[hybrid DFT (HSE06)] PdZnF6 (R-3), (11-20) surface, 5.0 Å film: ionization energy = 10.12 eV
[hybrid DFT (HSE06)] AgCu₆(110) slab (#71), 8.4 Å film: near-Fermi-level density of states (DOS, window half-width ≈ 0.2 eV) = 0.235 states/eV per atom
[DFT (PBEsol)] ordered Y₂Ge₀.₅Sn₀.₅Se (#119), neutral vacant Ge site (Va_Ge), 32-atom cell: near-Fermi-level density of states (DOS, window half-width ≈ 0.4 eV) = 0.325 states/eV per atom
[hybrid DFT (HSE06)] Au₄InGa₂, slab model of the (101̄1) surface, about 11 Å thick (on the ordered crystal's own axes): calculated energy gap = 0.00 eV
[PBE0-1/3] HfTiNiSi₂ (#119) (remark: doubtful): calculated largest gap near E_F = 0.661 eV, calculated occupied-unoccupied gap = 0.661 eV
[DFT (r2SCAN)] Ba₃Cr₂S₆ (#167), N dopant on a S site (N_S), 1 in 24 (remark: not the ground state): ΔE_sub = 2.68 eV
[DFT (PBEsol)] Cs2PbCl2At2 (I4/mmm), (100) surface, 11.3 Å film: CBM depth below vacuum = 2.79 eV
[DFT (r2SCAN)] Y₂CuAl₃(112̄0) slab (#156), 8.9 Å film: WF = 3.90 eV
[PBEsol+DMFT] FePd₅Cu₆(001) slab (#71), 5.7 Å film: maximum PM-phase persistent d-shell moment = 2.777 Bohr magnetons, highest instantaneous on-site magnetic moment of the d electrons = 2.892 Bohr magnetons
[HSE03] Nb₆Mo₅Ge (#71): near-Fermi-level density of states (DOS, window half-width ≈ 0.4 eV) = 0.513 states/eV per atom
[LAK] Hf₃TaO (#166): near-Fermi-level density of states (DOS, window half-width ≈ 0.4 eV) = 0.459 states/eV per atom
[hybrid DFT (HSE06)] ordered Cd₀.₆Hg₀.₄Te (#8): lattice parameter a = 8.037 Å, b-axis lattice constant = 23.20 Å, c-axis lattice parameter = 4.649 Å
[DFT (r2SCAN)] Ir₄Si₅ (#11), Sn dopant on an Ir site (Sn_Ir) (next to 3 Ir and 7 Si), 1 in 16: lattice parameter a = 5.890 Å, b-axis lattice constant = 3.721 Å, c-axis lattice parameter = 12.34 Å, average bond length at the dopant site (10 nearest neighbors) = 2.753 Å, lattice volume change on a per-atom basis = 2.113 %
[vdW-DF-C09] MoInF6 (R-3), W substituting for Mo, 1 in 4: total magnetic moment per cell = 6 Bohr magnetons, max. atomic spin moment m_s = 2.384 Bohr magnetons
[DFT (r2SCAN)] Ba₂Zr₂O₅ (#123): lattice parameter a = 4.204 Å, c-axis lattice parameter = 8.313 Å
[DFT (r2SCAN)] trirutile MgBi2O6, iridium replacing bismuth, substitution level 1/8: total magnetic moment per cell = 1.926 Bohr magnetons, max. atomic spin moment m_s = 0.876 Bohr magnetons
[SCAN+rVV10] Sr₃Mg₄Y (#123), neutral Sr antisite on the Y site (Sr_Y), 32-atom cell, from the pure elements (remark: doubtful: it includes the strain energy of another functional's geometry): defect formation energy = 0.12 eV
[DFT (LDA)] Sr₄SnS₅ (#87): optical transition energy (median) = 4.396 eV
[r2SCAN+rVV10+SOC] Y₆PdBi₂ (#157), neutral vacant Y site (Va_Y) (11-fold site), 27-atom cell: near-Fermi-level density of states (DOS, window half-width ≈ 0.4 eV) = 1.073 states/eV per atom
[DFT (PBEsol)] Ti₄ZnInO₂ (#187), Sn dopant on a Ti site (Sn_Ti) (site 1 of 2), 1 in 16: near-Fermi-level density of states (DOS, window half-width ≈ 0.4 eV) = 0.634 states/eV per atom
[DFT (LDA)] AlSiP₃(001) slab (#62), 6.1 Å film (remark: doubtful: it includes the strain energy of another functional's geometry): surface energy per unit area = 0.58 J/m2
[PBE0] beta-Al₂TiO₅: calculated largest gap near E_F = 5.589 eV, calculated occupied-unoccupied gap = 5.589 eV
[DFT (LDA)] AgCu₂AsS₄ (#31): calculated energy gap = 0.29 eV
[DFT (LDA)] CaAg₂AlS₄ (#121), neutral vacant Ag site (Va_Ag), 32-atom cell: near-Fermi-level density of states (DOS, window half-width ≈ 0.4 eV) = 0.282 states/eV per atom